Ti2GeO6 (C222) / DFT (r2SCAN) (remark: doubtful: the cell and its end members may not have kept one structure) / ΔE_mix vs. P6222 TiO2 and P6222 GeO2: -16.50 meV per atom